DFT results

We ran PW91 on a sheet of ReVS₄ and found that its conduction band minimum below the vacuum level is 4.55 eV.

When a sheet of SnSSe (in-plane uniaxial ε = -0.75%, ⊥ shortest lattice translation) is calculated with HSE06@PBE (remark: doubtful), the conduction band minimum below the vacuum level is 5.26 eV.